First-principles data

r2SCAN-D4//ωB97X-D3(BJ) predicts that the gas-phase ion-pair dissociation e⁻ + InH$_2$Cl → InHCl⁺ + H⁻ + e⁻ (remark: not checked against measurements) has a 0 K thermochemical limit for the reaction of 9.62 eV.